Calculated properties

* Pt5Cu2Sn [Pbam], 119Sn Mössbauer spectrum: DFT-r2SCAN isomer shift against CaSnO3 or SnO2 (Sn) 1.24 mm/s, quadrupole splitting (Sn) 0.75 mm/s, field gradient Vzz (Sn) -8.68 ×10²¹ V/m², field gradient's asymmetry (Sn) 0.49
* SrAgAsO4 [Cmcm]: DFT-r2SCAN hole mass (along c) 0.93 m_e, hole mass (along b) 1.7 m_e, hole mass (along a) 7.2 m_e
* Rb2FeF5 [Pnma]: r2SCAN+U elastic constant (C11) 57.6 GPa, elastic constant (C12) 21.2 GPa, elastic constant (C13) 20.6 GPa, elastic constant (C22) 78.1 GPa, elastic constant (C23) 26.0 GPa, elastic constant (C33) 63.5 GPa
* barium tantalum oxynitride (BaTaO2N) [P4mm]: DFT-r2SCAN bulk modulus 129 GPa
* Ba2MgGa3 [Cm]: DFT-r2SCAN volume 27.7 Å³/atom
* BaLa5Te8 [I-4]: r2SCAN+rVV10 plasma frequency 1.41 eV, rms Fermi velocity 1.94 ×10⁵ m/s, resistivity times mean free path 49.6 ×10⁻¹⁶ Ω m², lowest plasma frequency 1.33 eV, highest plasma frequency 1.54 eV, resistivity times mean free path along best axis 44.0 ×10⁻¹⁶ Ω m²
* CrRh7 [Fm-3m]: DFT-r2SCAN site moments (Cr) 2.90 μB
* YPd7Zn5 [Imm2]: DFT-r2SCAN interband ε2 (3 eV) 13, interband ε2 (5 eV) 4.9